{"compound": "CrFeCo₂", "space_group": "I4̄m2", "method": "MEAM (force field)", "atomic volume [A^3/atom]": 11.4}
{"compound": "Co₄ZnGa₃ (112̄0)", "space_group": "R3̄m", "system": "film thickness 10.0 Å", "method": "DFT (LDA)", "remark": "doubtful: it includes the strain energy of another functional's geometry", "surface energy σ [J/m2]": 2.13}
{"compound": "La3Pt2In3", "space_group": "P-62m", "system": "(10-10) surface, 6.7 Å film", "method": "AM05", "WF [eV]": 2.43}
{"compound": "TiW4CN4", "space_group": "Amm2", "system": "neutral N vacancy (site 4 of 4), 50-atom cell", "method": "DFT-PBEsol", "density of states within about 0.4 eV of the Fermi energy [states/eV per atom]": 0.385}
{"compound": "In₄Ga₂As₅Sb", "space_group": "P1", "system": "neutral Ga-site vacancy (site 2 of 2), 24-atom cell, chemical potentials of the pure elements", "method": "PET-OMat-S (machine-learned potential)", "formation enthalpy [eV]": 1.95}
{"compound": "NbW₂Mo (110)", "space_group": "F4̄3m", "system": "film thickness 4.5 Å", "method": "hybrid DFT (HSE06)", "WF [eV]": 4.40}
{"compound": "Pr2O2Te", "space_group": "I4/mmm", "system": "(100) surface, 7.9 Å film", "method": "DFT-PBEsol", "mean NN distance [Å]": 2.415, "film thickness (nucleus to nucleus) [Å]": 5.949, "shortest nearest-neighbor distance [Å]": 2.163}
{"compound": "Mg₄CdZnSe₆", "space_group": "P2/m", "system": "neutral Cd-site vacancy, 48-atom cell, chemical potentials of the pure elements", "method": "N12", "remark": "doubtful: it includes the strain energy of another functional's geometry", "formation enthalpy [eV]": 2.12}
{"compound": "Au₂AgAl", "space_group": "P4/mmm", "system": "neutral Al-on-Au antisite defect, 32-atom supercell", "method": "DFT (r2SCAN)", "density of states within about 0.4 eV of the Fermi energy [states/eV per atom]": 0.272}
{"compound": "La2Sc", "space_group": "R32", "system": "(10-10) surface, 5.3 Å film", "method": "hybrid DFT (HSE06)", "WF [eV]": 3.03}
{"compound": "Hf₄Pd (110)", "space_group": "I4/mmm", "system": "film thickness 6.8 Å", "method": "DFT-PBEsol", "calculated E_gap [eV]": 0.00}
{"compound": "Cs₂PoAt₆ (111)", "space_group": "Fm3̄m", "system": "film thickness 6.9 Å", "method": "TASK", "E_vac − E_CBM [eV]": 3.52}
{"compound": "KCuS", "space_group": "Pnma", "method": "DFT-PBEsol", "G_Hill [GPa]": 5.23, "Young's modulus (Voigt–Reuss–Hill average) [GPa]": 14.37, "Voigt-Reuss-Hill Poisson ratio ν_VRH": 0.373, "aggregate compressional wave velocity VP [km/s]": 3.158, "isotropic aggregate VS [km/s]": 1.420, "Debye temperature ΘD from the average sound velocity [K]": 155.7}
{"compound": "Al₂SiTe", "space_group": "I4̄2d", "method": "DFT-PBEsol", "harmonic mean of the directional hole effective masses [m0]": 0.244, "G_Hill [GPa]": 29.11, "Young's modulus (Voigt–Reuss–Hill average) [GPa]": 74.56, "elastic stiffness c11 [GPa]": 82.57, "elastic stiffness c12 [GPa]": 43.63}
{"compound": "thallium manganese trichloride (001)", "space_group": "Pnma", "system": "film thickness 21.7 Å", "method": "r²SCAN+rVV10", "maximum spin magnetic moment on a single atom [μB]": 4.523}
{"compound": "BaCoSi", "space_group": "P4/nmm", "system": "(100) surface, 9.7 Å film", "method": "DFT-PBEsol", "density of states within about 0.2 eV of the Fermi energy [states/eV per atom]": 0.742, "degree of spin polarisation around EF [%]": -0.27, "maximum spin magnetic moment on a single atom [μB]": 0.045}
{"compound": "ZrMo₂Se₄Te₂", "space_group": "Cm", "system": "two-dimensional structure, 2L", "method": "rVV10", "remark": "doubtful", "WF [eV]": 5.06}
{"compound": "AgIn₄ (110)", "space_group": "I4/m", "system": "film thickness 9.8 Å", "method": "hybrid DFT (HSE06)", "calculated E_gap [eV]": 0.00}
{"compound": "TaNiP (010)", "space_group": "Pnma", "system": "film thickness 3.6 Å", "method": "DFT (r2SCAN)", "mean NN distance [Å]": 2.330, "film thickness (nucleus to nucleus) [Å]": 2.176, "shortest nearest-neighbor distance [Å]": 2.218}
{"compound": "Co2Pd5Ni5", "space_group": "C2/m", "system": "neutral Pd-on-Ni antisite (next to 4 Ni and 8 Pd), 36-atom cell", "method": "DFT-PBEsol", "average outward relaxation of the first-neighbor shell around the defect [Å]": 0.033, "largest displacement magnitude among host-lattice atoms [Å]": 0.074}
{"compound": "SrCa₃Pt", "space_group": "Pm3̄m", "method": "DFT-PBEsol", "density of states within about 0.4 eV of the Fermi energy [states/eV per atom]": 0.670}
{"compound": "ordered Ga₀.₅Al₀.₅As (112̄0)", "space_group": "P3̄m1", "system": "film thickness 11.2 Å", "method": "DFT (r2SCAN)", "WF [eV]": 5.62}
{"compound": "Cu₇Al₃", "space_group": "C2/m", "method": "DFT (LDA)", "density of states within about 0.2 eV of the Fermi energy [states/eV per atom]": 0.259}
{"compound": "La2AgF8", "space_group": "C2/m", "system": "(010) surface, 16.9 Å film", "method": "WC", "WF [eV]": 6.05}